DFT results

Task: estimate the DFT-LDA result for rutile TiO2 with 2 Sr for Ti and 2 O vacancies in 8 formula units (lowest arrangement found, stress-free, space group P1, the ideal rutile cell's axes a ≤ b) (remark: not checked against measurements; the rutile cell is probably only metastable; the rutile cell is partly reconstructed; functionals give different forms of the rutile cell).
Answer: lattice parameter along the a axis 4.576 Å, length of lattice vector b 4.837 Å, c lattice parameter 3.208 Å, volume per formula unit 34.59 Å³ and largest departure of a unit-cell angle from 90° 10.0 degrees

Task: estimate the HSE06 (relaxed in HSE06) result for H interstitial in 10:1:1 (In:Ga:Zn) amorphous In-Ga-Zn oxide (177-atom sample no. 1, Fermi level at the conduction band minimum, against ½H2) (remark: a learned potential made the glass; the activation energy is too high, to judge by measurements).
Answer: formation plus migration energy for long-range diffusion, from the lowest-energy site, charge state +1 -0.12 eV

Q: What does HSE06 (partly with r2SCAN force constants) + T-matrix and Boltzmann transport give for a vacancy on N's site in β-Si3N4 [P63/m] (2c (on the threefold axis) N site, charge +1, no free-carrier scattering, 1e20 defects/cm³) (remark: the same calculation in r2SCAN missed its lab check on dopants that give free carriers; the defect's scattering is probably a little low; this method makes the pure crystal's conductivity far too high; a lower structure may have been missed; this charge state may not be the stable one)?
A: The 300 K lattice thermal conductivity k⊥c is 75.6 W m⁻¹ K⁻¹ and the κL ∥ c at 300 K is 162 W m⁻¹ K⁻¹.

Task: estimate the r2SCAN+rVV10 result for the reaction Si-O + H2O → Si-OH + H-O of one molecule with one Si-O bond in amorphous Si4O5N2 (at one 1.61 Å bond picked as typical, with the attacked Si bonded to 3 O and 1 N, and the leaving O to 2 Si at an angle of 149° to the bond, with the molecule beside it, before it reacts) (remark: a learned potential made the glass).
Answer: internuclear distance r between the attacked silicon and the leaving oxygen 1.63 Å, distance between the attacked Si and the O of the molecule 3.20 Å, distance of the transferred hydrogen atom from the molecule's oxygen atom 0.97 Å and distance of the transferred hydrogen atom from the leaving oxygen atom 2.84 Å

Q: What does r2SCAN on HSE06 geometries give for interstitial Zr in monoclinic ZrO2 [P2_1/c, #14] (charge +1, spin 1/2, about C1 symmetry, nucleus: O with 4 Zr at 2.14 to 2.24 Å, 2.16 Å from the atom with the most spin) (remark: in a test radical the isotropic part was over 25% off the all-electron value)?
A: The ¹⁷O A_iso is -1.41 MHz and the anisotropic ¹⁷O hyperfine coupling constant b (A∥ = a + 2b) is -3.77 MHz.

Q: What does DD-PBE0 on HSE06 geometries give for a Ni interstitial in 4H-SiC (4H polytype, charge +2, spin 1, about C3v symmetry, nucleus: Si with 4 C at 1.85 to 1.94 Å and 1 Ni at 2.56 Å, 2.56 Å from the atom with the most spin, mean of 3 alike)?
A: The spin-up minus spin-down electron count in the atom's Voronoi cell is 0.004 electrons.

Q: What does transition-state theory on r2SCAN+rVV10 give for the reaction SiHCl3(g) → SiHCl2* + Cl* (dissociative adsorption; SiHCl2 goes to the Ge atom and Cl to the Si atom) at the two atoms of one dimer (bare Si and bare Ge) on otherwise H-covered Si(001) with a (2×1) reconstruction (2.36 nm² cell) (remark: this method missed its lab check on barriers)?
A: The log10 k (s⁻¹) for barrier crossing from the adsorbed state, 800 °C is 10.6 and the log10 k (s⁻¹) for barrier crossing from the adsorbed state, 1000 °C is 10.8.

Task: estimate the hybrid DFT (HSE06) result for Zr2PbC MAX phase (r2SCAN structure).
Answer: a-axis ρ₀λ figure of merit in the constant-mean-free-path approximation 10.8 ×10⁻¹⁶ Ω m², ρ₀λ product along c (constant mean free path approximation) 35.2 ×10⁻¹⁶ Ω m² and resistivity scaling figure of merit ρλ (constant-λ approximation, from orientation-averaged σ) 14.0 ×10⁻¹⁶ Ω m²

Task: estimate the LAK result for Al on Si's site in a stack of amorphous SiO2 between Mo(110) electrodes with 1.8 more O per nm² (9.2 Å from the electrode's outer plane at interface 1, in the amorphous SiO2, at a site bonded to 4 O, 8.9×10¹³ per cm²) (remark: one site in one model; includes a wider rearrangement of the stack; a lone defect's would differ; not checked against measurements).
Answer: formation energy at the electrode's Fermi level (against fcc Al and Si) -0.06 eV

Q: What does DD-PBE0 on HSE06 geometries give for a C interstitial in monoclinic HfO2 [P2_1/c, #14] (charge +1, spin 1/2, about C1 symmetry, nucleus: O with 4 Hf at 2.08 to 2.24 Å, 2.54 Å from the atom with the most spin)?
A: The ¹⁷O A_iso is -17.8 MHz, the anisotropic ¹⁷O hyperfine coupling constant b (A∥ = a + 2b) is -3.11 MHz, the ¹⁷O quadrupolar coupling constant CQ is -1.06 MHz and the spin-up minus spin-down electron count in the atom's Voronoi cell is 0.021 electrons.

Task: estimate the DFT (r2SCAN) result for polar orthorhombic (Pca21) HfO2 with In on 12.5% of the cation sites and Nb on 12.5% of the cation sites (stress-free, one quasi-random Hf24In4Nb4O64 cell, uniform polarization reversal through the tetragonal structure) (remark: the same calculation in r2SCAN+rVV10 missed its lab check; the tetragonal structure is no minimum here, so the path may pass by others; real films switch at far lower fields).
Answer: intrinsic coercive field for forward switching, from the steepest slope of the energy path 12.4 MV/cm and intrinsic coercive field from the maximum slope of the switching path, backward 12.9 MV/cm

Task: estimate the HSE06 on r2SCAN geometries result for P63mc 4H-SiC with 1.56% substitution of C by Al (7.6×10²⁰ cm⁻³) (periodic array of neutral dopants, site beside 4 Si (hexagonal), at the undoped r2SCAN lattice, site symmetry 3m, no spin-orbit coupling) (remark: not checked against measurements; another form is close in energy, and other methods may prefer it).
Answer: aluminum character of the conduction band edge 1.5 % and difference in conduction band edge energy between spin channels (minority minus majority) 0.009 eV

Q: What does PBE0-D3(BJ)//ωB97X-D3(BJ) give for the gas-phase dissociative ionization e⁻ + SiClBr2 → SiBr2 + Cl⁺ + 2 e⁻ (remark: not checked against measurements)?
A: The 0 K thermochemical threshold energy is 15.98 eV.

Task: estimate the DFT (r2SCAN) result for an O atom (neighbours Ga at 1.86 Å (which has 5 O), In at 2.14 Å (5 O), In at 2.17 Å (4 O); 3.58 Å from the defect) at an O vacancy holding one H (charge 0; as H on metal; the missing O was bonded to 1 In, 1 Ga and 1 Zn; nearest metals Ga at 1.8 Å, In at 2.0 Å, Zn at 2.5 Å, Zn at 2.8 Å and Ga at 3.6 Å) in am-InGaZnO4 (remark: not checked against measurements; a learned potential made the glass; it may ionize in a larger cell; this form is never the stable one in HSE06).
Answer: ¹⁷O Fermi contact term -69.4 MHz, smallest-magnitude principal value of the ¹⁷O hyperfine tensor -58.2 MHz, principal ¹⁷O hyperfine coupling constant of intermediate magnitude -58.4 MHz and principal value of A(¹⁷O) with the largest magnitude -91.6 MHz

Q: What does r2SCAN+rVV10 give for a 5-layer stack of MoS2 in AbA BcB CbC BaB AbA stacking (sites lettered from the bottom, anions in capitals) (remark: not checked against measurements)?
A: The average electrostatic potential at the atoms of layer 5 relative to those of layer 4 (layers numbered from the bottom) is -8.6 mV and the Δne transferred upwards from layer 4 to layer 5 is 0.05 ×10¹² cm⁻².

Task: estimate the rev-vdW-DF2 result for the formation of O* and P* from PO* on the Si-terminated IrSi(011) slab (bulk lattice parameters b < a < c) (remark: not checked against measurements).
Answer: reaction energy relative to isolated adsorbed species, without coadsorbate interactions 1.30 eV

Task: estimate the r2SCAN molecular dynamics result for the recoil ejection of Cl from the surface of Si(111):H (1 H per top Si) + 2.6 HCl/nm² (kick along the outward normal to the Cl atom, which has 1 Cl-Si bond to the surface and is outermost, 1.15 nm² cell at 0 K, one trajectory after a recoil of 3.997 eV).
Answer: normal component of the Cl kinetic energy after 281.07 fs 0.28 eV

Task: estimate the DFT (PBEsol) result for polar orthorhombic (Pca21) ZrO2 with Ge on 6.25% of the cation sites ((001) film at 0% biaxial strain, one quasi-random Zr30Ge2O64 cell, single domain, axis 1 the long one and 3 along the polarization as counted from fluorite) (remark: not checked against measurements).
Answer: elastic modulus C11 305 GPa, elastic modulus C22 362 GPa, elastic modulus C33 369 GPa, elastic modulus C23 129 GPa, elastic modulus C13 99 GPa and elastic modulus C12 120 GPa

Task: estimate the r2SCAN-D4/SMD//B3LYP-D4 result for the aqueous cleavage of the Si-N bond of Si(NH2)3-NH2 (a cluster model of silicon nitride) by two HF (3 further explicit waters, etchant at 1 mol/L, its parts already together, associative path) (remark: this method missed its lab check; the change with temperature is unreliable; ωB97M-V's Si-N barriers are far below those from measured etch rates).
Answer: common logarithm of the transition-state theory (TST) rate per bond per second with 1 molar pre-associated etchant at 80 °C 6.7

Q: What does CCSD(T)//ωB97X-D3(BJ) give for the gas-phase dissociative electron attachment e⁻ + RhMe(CO) → RhMe⁻ + CO (remark: not checked against measurements; some of this molecule's thresholds have a large triples correction; spin-contaminated)?
A: The 0 K thermochemical threshold energy is 1.20 eV.

Task: estimate the hybrid DFT (HSE06) result for a regular Hf atom (as a self-trapping site) near the interface of amorphous HfO2 on amorphous SiO2 (1.7 Å into the amorphous HfO2 from interface 1, at a site bonded to 6 O) (remark: one site in one model; this method missed its lab check).
Answer: isotropic hyperfine coupling constant A_iso of the 177Hf nucleus with the most spin density, charge state -1 105.1 MHz

Q: What does DFT (PBEsol) give for YIr3B2 [P6/mmm, #191] (r2SCAN structure)?
A: The G/A (ballistic) across (0001) is 0.693 ×10¹⁵ S/m², the G/A (ballistic) across (10-10) is 0.340 ×10¹⁵ S/m², the G/A (ballistic) across (11-20) is 0.342 ×10¹⁵ S/m² and the G/A (ballistic) across (10-11) is 0.626 ×10¹⁵ S/m².

Q: What does r2SCAN+rVV10 give for SbMe3 adsorbed on hydroxylated α-Al2O3(0001), with 15.3 bridging OH per nm² (coverage 0.73 per nm², intact)?
A: The Q_Bader(adsorbate), net is 0.04 e and the change in vacuum level on adsorption is 0.15 eV.

Q: What does transition-state theory on r2SCAN+rVV10 give for a single Pt adatom on Pt(111) under 3% of biaxial compression (remark: not checked against measurements; the program warned about an electronic state)?
A: The adatom hop rate per path along the easy diffusion direction at 25 °C is 2.9e+07 s⁻¹, the adatom hop rate per path along the easy diffusion direction at 100 °C is 2.7e+08 s⁻¹, the adatom hop rate per path along the easy diffusion direction at 250 °C is 3.5e+09 s⁻¹ and the adatom hop rate per path along the easy diffusion direction at 400 °C is 1.4e+10 s⁻¹.

Q: What does DFT (r2SCAN) give for dual cation-doped m-Hf0.5Zr0.5O2 (P21/c) with Gd on 12.5% and Ge on 6.25% of cation sites and charge-compensating vacancies on 3.12% of O sites (stress-free, one quasi-random Hf13Zr13Gd4Ge2O62 cell) (remark: not checked against measurements)?
A: The shortest axis of the pseudocubic unit cell is 5.189 Å, the intermediate pseudocubic lattice parameter is 5.198 Å and the long-axis lattice parameter of the pseudocubic cell is 5.351 Å.

Task: estimate the PBE0-D3(BJ)//ωB97X-D3(BJ) result for the gas-phase dissociative ionization e⁻ + GaH(OtBu) → GaH + OtBu⁺ (rearranged) + 2 e⁻ (remark: not checked against measurements).
Answer: 0 K thermochemical threshold energy 8.28 eV

Q: What does RPBE on rescaled r2SCAN geometries give for a free-standing 1.23 nm thick (111) film of CoSi2 [Fm-3m] (12 atomic layers, both faces Si-terminated and cut 0.77 Å above the next Co layer, 300 K, current along [1-21]) (remark: not checked against measurements)?
A: The ballistic conductance per unit width for a Fermi level shift of -0.2 eV is 13.4 G₀/nm, the ballistic conductance per unit width for a Fermi level shift of -0.1 eV is 13.3 G₀/nm, the ballistic conductance per unit width for a Fermi level shift of +0.1 eV is 11.9 G₀/nm and the ballistic conductance per unit width for a Fermi level shift of +0.2 eV is 10.1 G₀/nm.

Task: estimate the CCSD(T)//ωB97X-D3(BJ) result for the gas-phase dissociation GaH(OEt) → GaH + OEt (remark: not checked against measurements; a structure keeps a stray imaginary mode).
Answer: bond strength (BDE, 0 K) 2.36 eV

Q: What does scalar-relativistic r2SCAN give for the isolated neutral Se–Tl diatomic system (lowest electronic state found, the interaction energy over the bare nuclei's repulsion) (remark: not checked against measurements)?
A: The screening function at an interatomic distance of 0.8 Å is 0.0124, the screening function at an interatomic distance of 0.9 Å is 0.00854 and the screening function at an interatomic distance of 1 Å is 0.00587.

Q: What does r2SCAN+rVV10 on r2SCAN geometries give for the recoil ejection of O from the surface of W(110), with half a layer of O in threefold hollows (2×1) (kick along the outward normal to the O atom, which has 3 O-W bonds to the surface and is outermost, 1.13 nm² cell at 0 K) (remark: the same calculation in r2SCAN missed its lab check on differences between elements' cohesive energies)?
A: The vertical dissociation energy for removing a neutral oxygen atom at fixed geometry is 7.50 eV.

Q: What does ωB97M-V//ωB97X-D3(BJ) give for formation of the F⁺ fragment ion from gaseous BF(OH)2⁺ by neutral loss of B(OH)2 (remark: not checked against measurements)?
A: The reaction energy for dissociation at 0 K is 12.54 eV.

Task: estimate the PBE0-D3(BJ)/SMD//B3LYP-D4 with no outer waters result for the aqueous conversion of [Hf(C2H4NO2)(OH)3(H2O)2] (distorted pentagonal bipyramidal, singlet, ligand bound by 1 O on N and 1 carbonyl O, protonated at amide N) to [Hf(C2H4NO2)(OH)3] (trigonal bipyramidal, singlet, ligand bound by 1 O on N and 1 carbonyl O, protonated at amide N) (balanced by liquid water; ligand, in any protonation state: acetohydroxamate) (remark: not checked against measurements).
Answer: standard free energy change ΔG° at 25 °C -15.0 kJ/mol